Calculations on La$_{2}$IrAg intermetallic (P2$_{1}$/m) with HSE06 yield a mean atomic volume of 27.1 Å³/atom.
Calculations on ordered Ge$_{0.75}$Si$_{0.25}$ (R3m) ((0001) in-plane biaxial strain of -1%) with rMS-RPBEl yield a ΔE vs. the undeformed cell of 2.415 meV/atom and an average of the two in-plane principal stresses (tension taken as positive) of -1.702 GPa.